formula  system  method  remark  result
Y2SiO5(20-1) deposited on CoSi2(111)  -  r²SCAN+rVV10  an idealized interface; this method failed its lab check  static (relaxed-ion) inverse interfacial capacitance 0.1 m²/F; EOT increase with ions allowed to relax 0.0 Å
P63mc BeO(10-10) on I-42d MgGeAs2(110)  -  r²SCAN+rVV10  -  work of separation 0.80 J m⁻²; shortest distance across the interface 2.05 Å; interfacial dipole energy -0.51 eV
pseudobrookite-type Ta3N5(110) covered by CoAl(110)  -  r²SCAN+rVV10  -  interface spacing 1.38 Å
As_(Ge,Si) at the Ti5Si3(0001)/Si0.5Ge0.5(111) interface  1.88×10¹⁴ per cm²  r2SCAN meta-GGA  another sort of site lies lower; the contact is strongly strained; the reference site may not be converged; an idealized interface; this method failed its lab check  energy to transfer the dopant from the Si0.5Ge0.5 interior to the interface -1.44 eV; energy to transfer the dopant from the Ti5Si3 interior to the interface -0.27 eV; energy change on moving the impurity from the interior of Si0.5Ge0.5 to the interior of Ti5Si3 -1.17 eV
Bi2MoO6(100) deposited on MgAl2O4(110)  -  r²SCAN+rVV10  -  work of separation 1.88 J m⁻²; shortest distance across the interface 1.83 Å; interfacial dipole energy 0.18 eV
Ge(110)/YRh interface  -  r2SCAN meta-GGA  -  interfacial energy per unit area (γ_int) -0.45 J m⁻²
C2/m BaBiO3(20-1) on P-3m1 PtS2(0001)  -  r²SCAN+rVV10  -  work of separation 0.35 J m⁻²; shortest distance across the interface 3.11 Å; interfacial dipole energy -1.61 eV
WC-terminated ζ-Fe2N-type W2C(110) covered by Ta(110)  -  r²SCAN+rVV10  -  interface spacing 1.51 Å
SiGe(110) on AlInP2(100) [zincblende (110)], fit 3  -  r²SCAN+rVV10  this method missed its lab check  valence band discontinuity ΔEv (positive if higher in SiGe) 0.90 eV; conduction band discontinuity ΔEc (positive if higher in SiGe) -0.22 eV
β-Ga2O3(001)/VPt3 interface  -  r2SCAN meta-GGA  -  interfacial energy per unit area (γ_int) 1.61 J m⁻²
RbLuS2(10-14) on BaTiF6(01-12)  -  r²SCAN+rVV10 with HSE06 band edges  -  valence band discontinuity ΔEv (positive if higher in RbLuS2) 4.99 eV; conduction band discontinuity ΔEc (positive if higher in RbLuS2) 1.58 eV
NiSi(001) deposited on Si2CN4(100)  -  r²SCAN+rVV10  -  shortest distance across the interface 1.74 Å; interfacial dipole energy -0.46 eV
Ge(100) deposited on Zn3P2(001)  -  r²SCAN+rVV10  -  work of separation 1.41 J m⁻²; shortest distance across the interface 2.38 Å; interfacial dipole energy 0.67 eV
IrPt/a-ZrO2 interface  -  r2SCAN meta-GGA  a learned potential made the glass; this method failed a lab check: effective work function on HfO₂  effective work function of the metal on the dielectric 5.042 eV
interstitial hydrogen atom at the interface of Al0.5Ga0.5As grown on (001)-oriented GaAs  1.56×10¹⁴ per cm²  r2SCAN meta-GGA  -  interstitial energy in the GaAs interior with respect to the main interface site 0.07 eV; ΔE (interface interstitial minus main interface site) 0.00 eV; interstitial energy in the Al0.5Ga0.5As interior with respect to the main interface site -0.04 eV
Pd3Hf/a-HfO2 interface  -  r2SCAN meta-GGA  a learned potential made the glass  work function Φ of the detached electrode 4.197 eV; ideal work of separation with unrelaxed surfaces 1.955 J m⁻²